We ran LAK on r2SCAN geometries on a Zn atom (bonded to 4 O; to 5 O without the defect; 3.50 Å from the defect) at an O vacancy holding two H (charge 0; as two H on metals; the missing O was bonded to 1 In, 1 Ga and 1 Zn; nearest metals Zn at 2.1 Å, In at 2.1 Å, Zn at 2.7 Å, Ga at 3.0 Å and Ga at 3.1 Å) in melt-quenched amorphous InGaZnO4 (quench rate 3 K/ps) (remark: such values missed their lab check; a learned potential made the glass) and found that its zinc-67 quadrupolar coupling C_Q is 13.5 MHz.